Computed values

| crystal | symmetry | case | theory | average distance from each atom to its closest neighbor [Å] | slab thickness between the outermost nuclei [Å] | minimum distance between any two atoms [Å] |
|---|---|---|---|---|---|---|
| Nb7Ir6 | R-3m, No. 166 | (10-11) face, t_film = 8.9 Å | r²SCAN | 2.632 | 8.227 | 2.554 |
| LiScAuAl | F-43m | (110) surface, 6.8 Å film | r²SCAN | 2.684 | 7.305 | 2.605 |
| Mg3ZnAl3 | P6_3/m, No. 176 | (10-11) face, t_film = 7.7 Å | r²SCAN | 2.755 | 6.988 | 2.659 |
| SrMg5In2 | Immm, No. 71 | (010) face, t_film = 13.0 Å | r²SCAN | 2.985 | 11.43 | 2.860 |